Simulation summary

With r²SCAN+rVV10, we obtain for a Bi3OTe3(20-21) slab (P63/m, #176) a specific surface energy of 0.37 J m-2.
With r²SCAN+U, we obtain for NiRe2O8 (P213) a volume per atom of 16.3 A^3/atom.
With HSE06, we obtain for Li3NbO4 (lithium orthoniobate) (I-42m, #121) a calculated smallest valence-to-conduction band separation at the same k-point of 6.98 eV and a calculated band gap in the presence of spin-orbit coupling of 6.96 eV.
With HSE06, we obtain for ZnTe (zinc telluride) (Pa-3, #205) a calculated smallest valence-to-conduction band separation at the same k-point of 1.31 eV and a calculated band gap in the presence of spin-orbit coupling of 1.03 eV. Experimentally, ZnTe (F-43m) has a band gap of 2.26 eV (298 K). Experimentally, ZnTe (zinc blende, F-43m) has a band gap of 2.25 eV.